Simulation summary

[r2SCAN] an O vacancy near the interface of Al2O3 on As-terminated In0.5Ga0.5As(001), 1.3 Å into the amorphous Al2O3 from interface 2, the lower As-terminated (001) face of In0.5Ga0.5As against Al2O3, at a site bonded to 3 Al (remark: one site in one model; one charge is only metastable; includes a wider rearrangement of the stack; not converged with the cell's size; a lower structure may be missing; the same calculation in HSE06 missed its lab check): +2/+1 trap level above the In0.5Ga0.5As valence band edge = 0.81 eV